orthorhombic Sc$_2$Pt$_2$Ga intermetallic (Immm), germanium atom occupying a gallium lattice site (GeGa), 1/6 substitution; PBEsol; substitution energy: 0.17 eV